Simulation summary

Q: What does r2SCAN+rVV10 give for Ba4AsI2Cl in P2/m?
A: The average Bader charge of Ba is 1.22 e, the average Bader charge of As is -1.99 e, the average Bader charge of I is -0.95 e and the average Bader charge of Cl is -0.99 e.

Task: estimate the DFT-r2SCAN result for AlMnFe2 in P4mm.
Answer: volume magnetization μ0M 1.89 T and spin polarization at EF -46 %
In the lab, AlMnFe2 (L21) shows a saturation moment per atom of 0.395 μB (spontaneous magnetisation at 4.2 or 5 K).

Task: estimate the r2SCAN+rVV10 result for chalcopyrite copper aluminum telluride.
Answer: bulk modulus B0 59 GPa

Task: estimate the DFT-r2SCAN result for MgCu6La4S10 in P-1.
Answer: energy spacing of the two uppermost valence bands 0.02 eV